Simulation summary

Within transition-state theory on ωB97M-V//r2SCAN+rVV10, the etch step (*O)3SiF + HF(g) → (*O)2SiF2 + *OH (HF breaking the Si-O back bond, with a neighbouring group of the surface as the proton's relay) on α-cristobalite SiO2(101) with 4.9 single Si-OH groups per nm² (1.63 nm² slab cell) (remark: r2SCAN+rVV10 missed its lab check on barriers) is found to have a lg(r/s⁻¹) per free surface site at 25 °C, starting from the gas at a pressure of 1 Torr of -21.0, a lg(r/s⁻¹) per free surface site at 250 °C, starting from the gas at a pressure of 1 Torr of -11.3, a lg(r/s⁻¹) per free surface site at 600 °C, starting from the gas at a pressure of 1 Torr of -6.2, a log10 of the kinetic constant in s⁻¹ for the adsorbed molecule passing over the barrier at 25 °C of -20.2, a log10 of the kinetic constant in s⁻¹ for the adsorbed molecule passing over the barrier at 250 °C of -6.6 and a log10 of the kinetic constant in s⁻¹ for the adsorbed molecule passing over the barrier at 600 °C of 0.6.
The etch step (*Si)2GeF2 + HF(g) → (*Si)GeF3 + *SiH (HF breaking the Ge-Si back bond; once the site has reacted with 1 HF) on H-terminated Si0.5Ge0.5(100)-(2×1) surface with one H per dimer atom (Ge site with initial d(Ge–F) = 1.74, 1.76 Å and d(Ge–Si) = 2.39, 2.39 Å, 1.22 nm² supercell) was studied in transition-state theory on r2SCAN+rVV10 (remark: this method missed its lab check on barriers; one random arrangement of the alloy), where its lg(r/s⁻¹) per free surface site at 25 °C, starting from the gas at a pressure of 1 Torr equals -19.7, its lg(r/s⁻¹) per free surface site at 250 °C, starting from the gas at a pressure of 1 Torr equals -10.0, its lg(r/s⁻¹) per free surface site at 600 °C, starting from the gas at a pressure of 1 Torr equals -4.7, its log10 of the kinetic constant in s⁻¹ for the adsorbed molecule passing over the barrier at 25 °C equals -17.1, its log10 of the kinetic constant in s⁻¹ for the adsorbed molecule passing over the barrier at 250 °C equals -4.4 and its log10 of the kinetic constant in s⁻¹ for the adsorbed molecule passing over the barrier at 600 °C equals 2.4.
The reaction Si-H* + BCl3 → Si-BCl2* + HCl (ligand exchange on a hydrogen-ended surface) on dimerized Si(100)-(2×1), θ(H) = 1 ML, one H on every dimer atom (in-plane supercell area 1.18 nm²) was studied in transition-state theory on ωB97M-V//r2SCAN+rVV10 (remark: not checked against measurements), where its log rate (base 10, s⁻¹ per free site) with the gas at 1 Torr as the initial state, at 100 °C equals -17.4, its log rate (base 10, s⁻¹ per free site) with the gas at 1 Torr as the initial state, at 200 °C equals -13.3, its log rate (base 10, s⁻¹ per free site) with the gas at 1 Torr as the initial state, at 300 °C equals -10.6, its log rate (base 10, s⁻¹ per free site) with the gas at 1 Torr as the initial state, at 400 °C equals -8.7, its log10[k(100 °C)/s⁻¹], starting from the adsorbed state equals -10.5 and its log10[k(200 °C)/s⁻¹], starting from the adsorbed state equals -5.7.
Within transition-state theory on HSE06-D3(BJ)//r2SCAN+rVV10, the etch step (*N)2(*NH)SiF + HCl(g) → (*N)2SiClF···*NH2 (HCl adding across the Si-N back bond (to *NH)) on β-Si3N4(0001) with F and NH coverages of 6.0 and 6.0 nm⁻² (A_cell = 1.50 nm²) (remark: r2SCAN+rVV10 missed its lab check on barriers) is found to have a log10 of the rate of passage through the TS in s⁻¹ per free site from the gas-phase reactant at 1 Torr and 25 °C of -17.4, a log10 of the rate of passage through the TS in s⁻¹ per free site from the gas-phase reactant at 1 Torr and 250 °C of -9.0, a log10 of the rate of passage through the TS in s⁻¹ per free site from the gas-phase reactant at 1 Torr and 600 °C of -4.6, a log base 10 of the per-second reaction rate constant of the adsorbed species at 25 °C of -12.4, a log base 10 of the per-second reaction rate constant of the adsorbed species at 250 °C of -2.4 and a log base 10 of the per-second reaction rate constant of the adsorbed species at 600 °C of 2.8.